Calculated properties

* double perovskite La2O6TiZn, point defect Cl_O (site 3 of 3), 1 in 24: DFT (PBEsol) substitution energy 4.1 eV
* AgAlTe4Zn2 (space group I-42m, no. 121), point defect Ga_Al, 1 in 4: hybrid DFT (HSE06) (remark: doubtful: it includes the strain energy of another functional's geometry) substitution energy 0.4 eV
* Au3Se4V (space group P-43m, no. 215), point defect Sb_Se, 1 in 16: AM05 (remark: doubtful: it includes the strain energy of another functional's geometry) substitution energy 0.9 eV
* GeSc2 (space group P4/nmm, no. 129), point defect Bi_Ge, 1 in 8: hybrid DFT (HSE06) substitution energy 0.4 eV